Calculated properties

initially pristine α-quartz SiO₂(0001) siloxane surface in which 3.5 oxygen atoms per nm² have each been exchanged for 2 Cl, reaction O(surface) + 2 HCl(g) → 2 Cl(surface) + H2O(g), periodic surface cell, 1.44 nm² in area by r²SCAN+rVV10 (remark: not checked against measurements; a rebuilt layer, which a real surface needn't reach) -> mean reaction energy (from zero up to this coverage) -0.47 eV, mean reaction energy (from 2.8 per nm² up to this coverage) -0.68 eV
bare zinc-blende ZnS(110), N atom (bonded to 2 C and Si, and to Zn of the surface) of intact adsorbed SiMe3(NMe2), θ = 0.82 nm⁻² by HSE06 ΔSCF on r²SCAN+rVV10 geometries (remark: not checked against measurements) -> core-level N 1s binding-energy shift (relative to N bonded to 2 C and Si in gaseous SiMe3(NMe2)) 0.85 eV
the aqueous oxidation of the Si-H bond of SiH(SiH3)2-H (a cluster model of silicon) by H2O2, no further explicit waters, etchant at 1 mol/L, one-step oxidation by LC-ωPBE-D3(BJ)/SMD//B3LYP-D4 (remark: this method missed its lab check; the change with temperature is unreliable) -> log10 of the Eyring rate per bond in s⁻¹ (80 °C, 1 mol/L of etchant) -16.1
H-transfer step from adsorbed NH₂N to the Rh(100) surface, NH₂N* → NHN* + H* by rev-vdW-DF2 (remark: this method missed its lab check) -> activation barrier from the adsorbed reactant 0.72 eV